First-principles data

Ag2La2Ni (#139) by r2SCAN → G 17 GPa, Young's modulus (Y) 46 GPa
NaSr6O6F (P1), (2-11) surface by PBEsol → surface energy σ 0.53 J m-2
AlNi15O32Si7Tl (#8) by r²SCAN+U → V/N 9.6 Å³/atom
AlGaTe2 (#186) by optB86b-vdW → V/N 30.8 Å³/atom
O5Pb2U (#71) by HSE06+D3 → E_form -2.15 eV per atom
silver metaantimonate (AgSbO3) (#167) by r2SCAN → K_0 179 GPa
HfTi2 (30-31) surface (#191) by r2SCAN → electron work function 3.27 eV
germanium oxide (GeO2) (#206) by r2SCAN → K_0 29 GPa [measured: GeO2 (rutile type, P42/mnm): bulk modulus = 265 GPa (K' fixed at 4, high-pressure X-ray diffraction)]
Al2K3SbTe3 (100) surface (#5), atoms: as cut by HSE06, as a correction to r²SCAN+rVV10 → IP_HSE06 2.41 eV, depth of the HSE06 conduction band minimum below the vacuum level 0.14 eV
NiO3Pt (#161) by r²SCAN+U → V/N 10.4 Å³/atom
AlGeSi2W2 (#99) by r2SCAN → magnetic moment per atom 0.00 Bohr magnetons per atom
CdCu2S4Si (#121), P at the S position by the study of a defect (r²SCAN, against HSE06's band edges, with one trapped carrier's self-interaction removed) → defect formation energy at mid-gap under the most favorable growth conditions 0.73 eV